Computed values

a-InGaZnO₄, O atom (of a hydroxyl; neighbours Ga at 1.90 Å (which has 4 O), In at 2.17 Å (5 O); H at 0.981 Å; 0.98 Å from the defect) at interstitial H (charge +1; as a hydroxyl; nearest metals Ga at 2.5 Å, Ga at 2.6 Å, In at 2.6 Å, Ga at 2.9 Å and Zn at 3.1 Å)
functional: r2SCAN with a full core hole
remark: such values missed their lab check; a learned potential made the glass
O K-edge absorption onset shift relative to the same atom without the defect: 2.80 eV
change in oxygen K-edge X-ray absorption centroid energy from that of the same atom without the defect: 1.05 eV

gas-phase release of a singly charged iodine cation from CF₂ClI⁺ to form CF₂Cl
functional: ωB97M-V//ωB97X-D3(BJ)
remark: not checked against measurements
ΔE_diss(0 K): 2.34 eV